{"compound": "LaAlO3 in the amorphous state", "system": "reaction La-O + NH3 → La-NH2 + H-O of one molecule with one La-O bond, at one 2.33 Å bond picked as typical, with the attacked La bonded to 7 O, and the leaving O to 1 Al and 2 La at angles of 98° and 131° to the bond, with the molecule beside it, before it reacts", "method": "r2SCAN+rVV10", "remark": "a learned potential made the glass; other bonds change too", "distance of the departing oxygen atom from the attacked lanthanum atom [Å]": 2.41, "r(La_attacked–N_molecule) [Å]": 2.79, "N–H distance (N from the molecule, H the transferred atom) [Å]": 1.02, "leaving O–transferred H separation [Å]": 1.78}
{"compound": "amorphous La2Si2O7", "system": "reaction La-O + H2O → La-OH + H-O of one molecule with one La-O bond, at one 2.75 Å bond picked for a low transition state, with the attacked La bonded to 8 O, and the leaving O to 1 Si and 2 La at angles of 92° and 98° to the bond, with the molecule beside it, before it reacts", "method": "r2SCAN+rVV10", "remark": "a learned potential made the glass; other bonds change too", "distance of the departing oxygen atom from the attacked lanthanum atom [Å]": 2.89, "r(La_attacked–O_molecule) [Å]": 3.11, "O–H distance (O from the molecule, H the transferred atom) [Å]": 1.01, "leaving O–transferred H separation [Å]": 1.63}